Computed values

Calculations on one impact of a neutral 25 eV Ar atom on HCl-dosed β-Si$_{3}$N$_{4}$(0001) (5.3 nm⁻² HCl on 6.0 nm⁻² NH$_{2}$ and 6.0 nm⁻² NH) (incident along the normal, on a line that passes 1.56 Å from Cl 2.5 Å above the top and 0.60 Å from H 0.7 Å above the top, slab at 0 K, at the moment of the greatest force on the projectile) with DFT-r2SCAN (remark: not checked against measurements; one trajectory, not a mean) yield a P.E. w.r.t. the resting slab and a non-interacting projectile of 11.92 eV. With RPBE on r2SCAN geometries, we obtain for one impact of a neutral 50 eV Ar atom on fluorinated monoclinic HfO2(-111), with 18.3 F per nm², after adding 6.1 HF per nm² (incident along the normal, aimed at a point 0.1 Å from the highest Hf atom, on a line that passes 1.11 Å from F 1.6 Å above the top and 1.72 Å from F 1.2 Å above the top, slab at 0 K, at the moment of the greatest force on the projectile) (remark: not checked against measurements; one trajectory, not a mean) a P.E. w.r.t. the resting slab and a non-interacting projectile of 26.25 eV. Calculations on one impact of a neutral 50 eV Ar atom on bare W(110) (incident along the normal, on a line that passes 1.57 Å from W at the top and 1.69 Å from W at the top, slab at 0 K, at the moment of the greatest force on the projectile) with DFT-r2SCAN (remark: not checked against measurements; one trajectory, not a mean) yield a P.E. w.r.t. the resting slab and a non-interacting projectile of 33.40 eV. With DFT-r2SCAN, we obtain for one impact of a neutral 50 eV Ar atom on (2×1)-reconstructed silicon (100) surface with one bromine atom bonded to each dimer atom (incident along the normal, aimed at a point 0.1 Å from the highest Si atom, on a line that passes 0.77 Å from Br 2.1 Å above the top and 0.10 Å from Si at the top, slab at 0 K, at the moment of the greatest force on the projectile) (remark: not checked against measurements; one trajectory, not a mean) a P.E. w.r.t. the resting slab and a non-interacting projectile of 25.80 eV. Calculations on one impact of a neutral 25 eV Cl atom on bare TiN(100) slab (incident along the normal, aimed at a point 0.1 Å from the highest Ti atom, on a line that passes 0.10 Å from Ti 0.2 Å below the top and 0.10 Å from N 2.2 Å below the top, slab at 0 K, at the moment of the greatest force on the projectile) with r2SCAN+rVV10 on r2SCAN geometries (remark: not checked against measurements; one trajectory, not a mean) yield a P.E. w.r.t. the resting slab and a non-interacting projectile of 16.26 eV. Calculations on one impact of a neutral 50 eV Ar atom on bare Cu(111) (incident at 75° from the normal, on a line that passes 1.76 Å from Cu at the top and 1.16 Å from Cu at the top, slab at 0 K, at the moment of the greatest force on the projectile) with RPBE on r2SCAN geometries (remark: not checked against measurements; one trajectory, not a mean) yield a P.E. w.r.t. the resting slab and a non-interacting projectile of 4.75 eV. With r2SCAN+rVV10 on r2SCAN geometries, we obtain for one impact of a neutral 35 eV Ar atom on CH$_{3}$-functionalized amorphous SiO$_{2}$ (4.1 Si-CH$_{3}$ per nm²) (incident along the normal, on a line that passes 0.98 Å from H 1.2 Å above the top and 1.54 Å from H 1.4 Å above the top, slab at 0 K, at the moment of the greatest force on the projectile) (remark: not checked against measurements; one trajectory, not a mean; a learned potential made the glass) a P.E. w.r.t. the resting slab and a non-interacting projectile of 10.75 eV. Calculations on one impact of a neutral 5 eV H atom on WSe$_{2}$ (monolayer) (incident along the normal, on a line that passes 0.51 Å from Se at the top and 1.48 Å from W 1.7 Å below the top, slab at 0 K, at the moment of the greatest force on the projectile) with DFT-r2SCAN (remark: not checked against measurements; one trajectory, not a mean) yield a P.E. w.r.t. the resting slab and a non-interacting projectile of 3.63 eV.